Q: What does HSE06 give for K2Co(H2P2O7)2·2H2O (space group P-1)?
A: The magnitude of the largest Co magnetic moment within atomic spheres is 2.66 μB.

Q: What does HSE06 give for TlMoHBr6 (space group C2)?
A: The magnitude of the largest Mo magnetic moment within atomic spheres is 2.08 μB and the magnitude of the largest Tl magnetic moment within atomic spheres is 0.18 μB.